At the r²SCAN+rVV10 with HSE06 band edges level, the point defect V_S in BiScS3 (P21/m) (reduced coordinates (0.73, 0.25, 0.97), position 2e) (remark: further charges may be stable) shows a ZPL energy for electron capture by the +2 charge state of 1.02 eV, a lattice relaxation energy for electron capture by the +2 charge state of 0.40 eV, an average vibrational quantum for electron capture by a centre of charge +2 of 21 meV, a lower bound on the Huang–Rhys factor S for electron capture in charge state +2 of 18.4, a classical energy barrier to non-radiative electron capture by the defect in charge state +2 of 0.25 eV and a luminescence peak if a centre of charge +2 captures an electron radiatively of 0.63 eV.
According to r²SCAN+rVV10 with HSE06 band edges, the point defect Zr_Y in RbYS2 (R-3m) (remark: further charges may be stable) has a ZPL energy for hole capture by the 0 charge state of 2.51 eV, a Franck–Condon relaxation energy on hole trapping by the 0 charge state of 0.37 eV, a ⟨ħω⟩ (h⁺ capture, initial q = 0) of 35 meV, a S (Huang–Rhys, lower bound) for h⁺ capture at q = 0 of 10.6, a crossing-point barrier for nonradiative multiphonon hole capture by the center in charge state 0 of 3.12 eV and a luminescence band maximum for radiative capture of a hole by the defect with charge 0 of 2.14 eV.
According to r²SCAN with HSE06 band edges, Pr vacancy in LiPrO2 (P21/c) (remark: further charges may be stable) has a ZPL energy for electron capture by the -2 charge state of 3.46 eV, a lattice relaxation energy for electron capture by the -2 charge state of 1.27 eV, an average vibrational quantum for electron capture by a centre of charge -2 of 42 meV, a lower bound on the Huang–Rhys factor S for electron capture in charge state -2 of 29.9, a classical energy barrier to non-radiative electron capture by the defect in charge state -2 of 0.94 eV and a luminescence peak if a centre of charge -2 captures an electron radiatively of 2.19 eV.
At the r²SCAN with HSE06 band edges level, the point defect Al_Ge in double perovskite La2MgGeO6 shows a ZPL energy for electron capture by the 0 charge state of 5.10 eV, a lattice relaxation energy for electron capture by the 0 charge state of 1.29 eV, an average vibrational quantum for electron capture by a centre of charge 0 of 59 meV, a lower bound on the Huang–Rhys factor S for electron capture in charge state 0 of 22.0, a classical energy barrier to non-radiative electron capture by the defect in charge state 0 of 2.82 eV and a luminescence peak if a centre of charge 0 captures an electron radiatively of 3.81 eV.